Simulation summary

wolframite-type gallium tantalate in P2/c | r²SCAN | electron effective mass m*: 1.00 m_e
Ba6EuCl2F12 in P-6 | r²SCAN | electron effective mass m*: 0.67 m_e
C18H14N4 in P-1 | r2SCAN+rVV10 | electron effective mass m*: 5.10 m_e
Ga2Te2IBr in Cm | r2SCAN+rVV10 | electron effective mass m*: 0.38 m_e
orthorhombic CsRbTlSb in Imm2 | r2SCAN+rVV10 | electron effective mass m*: 0.72 m_e
monoclinic CaGa2I8 in C2/m | r2SCAN+rVV10 | electron effective mass m*: 0.66 m_e
monoclinic PbMn5Br12 in C2/m | r2SCAN+U+rVV10 | electron effective mass m*: 1.80 m_e
Ba5Bi2O10 in Cc | r²SCAN | electron effective mass m*: 0.74 m_e
In7GaO12 in C2/c | r²SCAN | electron effective mass m*: 0.21 m_e
BaSr3Ca2Mo2O12 in R3m | r²SCAN | electron effective mass m*: 1.00 m_e
tetragonal RaAl2Se4 in I422 | r2SCAN+rVV10 | electron effective mass m*: 0.31 m_e
monoclinic Ba6Bi2SbN in P21/c | r2SCAN+rVV10 | electron effective mass m*: 0.23 m_e
tetragonal K2CaMgBi2 in P-4m2 | r2SCAN+rVV10 | electron effective mass m*: 0.14 m_e
trigonal CsRb2Cl3 in P-3m1 | r2SCAN+rVV10 | electron effective mass m*: 0.43 m_e
tetragonal CaMg3GeN4 in I41/a | r²SCAN | electron effective mass m*: 0.29 m_e
triclinic Ca2CrF8 in P-1 | r2SCAN+U | electron effective mass m*: 31.00 m_e
tetragonal RbKCdCl4 in I4mm | r2SCAN+rVV10 | electron effective mass m*: 0.51 m_e
Cs2CoPd2S4 in Fmmm | r2SCAN+rVV10 | electron effective mass m*: 1.30 m_e
dolomite-type CaSn(BO3)2 | r²SCAN | electron effective mass m*: 0.72 m_e
monoclinic Mg2MnTaO6 in P21/m | r2SCAN+U | electron effective mass m*: 2.00 m_e
K2PaNbO6 in P4mm | r²SCAN | electron effective mass m*: 4.10 m_e
triclinic C24H28B2CaN16O2 in P-1 | r2SCAN+rVV10 | electron effective mass m*: 5.70 m_e
trigonal SrCd2Sb2 in P-3m1 | r2SCAN+rVV10 | electron effective mass m*: 0.14 m_e
monoclinic Rb2CeAg2Se4 in C2/m | r2SCAN+rVV10 | electron effective mass m*: 26.00 m_e